Calculated properties

Q: What does r2SCAN with HSE06's shift give for non-crystalline Sb$_{0.6}$Se$_{0.4}$ (remark: a learned potential made the glass)?
A: The refractive index at 1550 nm is 4.870.

Task: estimate the r2SCAN with HSE06's shift result for non-crystalline Se$_{73}$Ge$_{27}$ (remark: a learned potential made the glass).
Answer: refractive index at 1550 nm 2.395

Q: What does r2SCAN with HSE06's shift give for non-crystalline Te$_{83}$Sb$_{10}$Se$_{7}$ (remark: a learned potential made the glass)?
A: The refractive index at 1550 nm is 5.094.

Task: estimate the r2SCAN with HSE06's shift result for non-crystalline Ge$_{39}$Sb$_{31}$Te$_{30}$ (remark: a learned potential made the glass).
Answer: refractive index at 1550 nm 5.296

Task: estimate the r2SCAN with HSE06's shift result for non-crystalline S$_{59}$Ge$_{21}$As$_{20}$ (remark: a learned potential made the glass).
Answer: refractive index at 1550 nm 2.312

Task: estimate the r2SCAN with HSE06's shift result for non-crystalline Ge$_{37}$Sb$_{33}$Se$_{30}$ (remark: a learned potential made the glass).
Answer: refractive index at 1550 nm 4.793

Task: estimate the r2SCAN with HSE06's shift result for non-crystalline Ge$_{39}$Te$_{34}$S$_{27}$ (remark: a learned potential made the glass).
Answer: refractive index at 1550 nm 3.570

Task: estimate the r2SCAN with HSE06's shift result for non-crystalline Sb$_{51}$S$_{49}$ (remark: a learned potential made the glass).
Answer: refractive index at 1550 nm 3.398